an O vacancy with added H and F near the interface of amorphous Al2O3 on bixbyite In2O3(001), 0.0 Å into the bixbyite In2O3 from interface 1 by HSE06 (remark: one site in one model; one charge is only metastable; this method missed its lab check) => +2/0 ionization level above the VBM of bixbyite In2O3 3.26 eV